Computed values

Task: estimate the ωB97X-D3(BJ) result for gaseous PbCl3⁺ (singlet, cation of: lead trichloride).
Answer: Hirshfeld charge of the lead atom 0.89 e and Hirshfeld charge per Cl atom 0.04 e